Calculated properties

Q: What does r2SCAN meta-GGA give for the (110) face of Fe-Pd-Cu compound FePd$_2$Cu in P4/mmm, tetragonal (3.8 Å thick film)?
A: The mean distance to the nearest neighbour is 2.538 Å, the distance between the film's outermost nuclei is 1.994 Å and the shortest distance between two atoms is 2.529 Å.

Q: What does r2SCAN meta-GGA give for the (001) face of Si$_3$C in Cmcm, orthorhombic (5.0 Å thick film)?
A: The mean distance to the nearest neighbour is 1.819 Å, the distance between the film's outermost nuclei is 3.289 Å and the shortest distance between two atoms is 1.790 Å.

Task: estimate the r2SCAN meta-GGA result for the (0001) surface of La2Pd6B in P-3m1 (5.3 Å film).
Answer: mean distance to the nearest neighbour 2.306 Å, distance between the film's outermost nuclei 2.921 Å and shortest distance between two atoms 2.125 Å

Q: What does r²SCAN+D3(BJ) give for a two-dimensional crystal of TeAsCl in P3m1, trigonal (2 layers thick)?
A: The mean distance to the nearest neighbour is 2.738 Å, the height between the outermost atoms is 9.462 Å and the mean spacing of the layers is 6.316 Å.

Q: What does HSE06 hybrid DFT give for the (0001) face of Mg$_3$BN$_3$ in P6$_3$/m, hexagonal (4.5 Å thick film)?
A: The mean distance to the nearest neighbour is 1.754 Å, the distance between the film's outermost nuclei is 2.522 Å and the shortest distance between two atoms is 1.517 Å.

Task: estimate the GGA-PBEsol result for the (010) face of TiVO$_4$ (titanium vanadium oxide) in Imm2, orthorhombic (7.5 Å thick film).
Answer: mean distance to the nearest neighbour 1.819 Å, distance between the film's outermost nuclei 6.125 Å and shortest distance between two atoms 1.726 Å

Task: estimate the r2SCAN meta-GGA result for the (10-10) surface of Ag5Cu4 in P-3m1 (9.6 Å film).
Answer: mean distance to the nearest neighbour 2.608 Å, distance between the film's outermost nuclei 9.638 Å and shortest distance between two atoms 2.420 Å

Q: What does r2SCAN meta-GGA give for the (101) face of rutile VO$_2$ (4.8 Å thick film)?
A: The mean distance to the nearest neighbour is 1.769 Å, the distance between the film's outermost nuclei is 3.802 Å and the shortest distance between two atoms is 1.765 Å.

Q: What does HSE06 hybrid DFT give for the (001) face of KAuI$_4$ (potassium gold iodide) in P2$_1$/c, monoclinic (13.5 Å thick film)?
A: The mean distance to the nearest neighbour is 2.797 Å, the distance between the film's outermost nuclei is 12.19 Å and the shortest distance between two atoms is 2.630 Å.

Q: What does GGA-PBEsol give for the (110) face of Zn-Ga-Al compound ZnGa$_4$Al$_5$ in P2/m, monoclinic (4.1 Å thick film)?
A: The mean distance to the nearest neighbour is 2.591 Å, the distance between the film's outermost nuclei is 3.760 Å and the shortest distance between two atoms is 2.517 Å.

Task: estimate the r2SCAN meta-GGA result for the (101) face of V-W-Ru compound V$_5$WRu$_4$ in P4/mmm, tetragonal (11.7 Å thick film).
Answer: mean distance to the nearest neighbour 2.501 Å, distance between the film's outermost nuclei 10.80 Å and shortest distance between two atoms 2.400 Å

Task: estimate the r2SCAN meta-GGA result for the (001) surface of V11Co in Immm (18.4 Å film).
Answer: mean distance to the nearest neighbour 2.482 Å, distance between the film's outermost nuclei 16.34 Å and shortest distance between two atoms 2.412 Å

Q: What does r²SCAN+D3(BJ) give for a two-dimensional crystal of WMoSSe$_3$ in Pm, monoclinic (2 layers thick)?
A: The mean distance to the nearest neighbour is 2.466 Å, the height between the outermost atoms is 9.851 Å and the mean spacing of the layers is 6.481 Å.

Task: estimate the r2SCAN meta-GGA result for the (010) face of Sr-Ca-Pd-Ga compound SrCaPdGa in Amm2, orthorhombic (10.9 Å thick film).
Answer: mean distance to the nearest neighbour 2.807 Å, distance between the film's outermost nuclei 8.748 Å and shortest distance between two atoms 2.475 Å

Q: What does r2SCAN meta-GGA give for the (101) surface of Mg2PdSn2 in I41/amd (9.1 Å film)?
A: The mean distance to the nearest neighbour is 2.709 Å, the distance between the film's outermost nuclei is 7.775 Å and the shortest distance between two atoms is 2.490 Å.

Q: What does HSE06 hybrid DFT give for the (010) face of YWN$_3$ (yttrium tungsten nitride) in C2/m, monoclinic (5.3 Å thick film)?
A: The mean distance to the nearest neighbour is 1.908 Å, the distance between the film's outermost nuclei is 5.150 Å and the shortest distance between two atoms is 1.734 Å.

Q: What does GGA-PBEsol give for the (010) surface of La2PtSi2 in C2/m (8.6 Å film)?
A: The mean distance to the nearest neighbour is 2.624 Å, the distance between the film's outermost nuclei is 6.679 Å and the shortest distance between two atoms is 2.335 Å.

Q: What does r2SCAN meta-GGA give for the (100) surface of ZrRu2Si2 in I4/mmm (4.1 Å film)?
A: The mean distance to the nearest neighbour is 2.434 Å, the distance between the film's outermost nuclei is 2.463 Å and the shortest distance between two atoms is 2.350 Å.

Q: What does r2SCAN meta-GGA give for the (0001) face of Pt-Pd-Cu compound PtPd$_3$Cu$_3$ in R$\bar{3}$, rhombohedral (8.7 Å thick film)?
A: The mean distance to the nearest neighbour is 2.604 Å, the distance between the film's outermost nuclei is 6.642 Å and the shortest distance between two atoms is 2.584 Å.

Q: What does GGA-PBEsol give for a slab model of the (100) surface of Pd-Ni compound PdNi$_4$ (roughly 7 Å in thickness, a {211} face of the cubic parent, outermost nickel substituted with iron)?
A: The mean distance to the nearest neighbour is 2.405 Å, the height between the outermost atoms is 6.187 Å and the distance from a replaced site to the nearest atom of the rest of the film is 2.364 Å.

Task: estimate the r2SCAN meta-GGA result for the (11-20) surface of Ba2NiCu in R3m (4.3 Å film).
Answer: mean distance to the nearest neighbour 2.618 Å, distance between the film's outermost nuclei 2.592 Å and shortest distance between two atoms 2.286 Å

Task: estimate the HSE06 hybrid DFT result for the (100) face of Mg$_2$HgZn$_2$Te$_5$ (magnesium mercury zinc telluride) in Imm2, orthorhombic (6.7 Å thick film).
Answer: mean distance to the nearest neighbour 2.673 Å, distance between the film's outermost nuclei 4.933 Å and shortest distance between two atoms 2.592 Å

Q: What does r²SCAN+rVV10 give for a two-dimensional crystal of Mn$_2$Ga$_2$Se$_5$ (manganese gallium selenide) in P$\bar{3}$m1, trigonal (2 layers thick) (remark: not the ground state)?
A: The mean distance to the nearest neighbour is 2.471 Å, the height between the outermost atoms is 28.81 Å and the mean spacing of the layers is 16.05 Å.

Q: What does r2SCAN meta-GGA give for the (10-11) surface of HfNi6Ge6 in P6/mmm (7.6 Å film)?
A: The mean distance to the nearest neighbour is 2.414 Å, the distance between the film's outermost nuclei is 6.202 Å and the shortest distance between two atoms is 2.343 Å.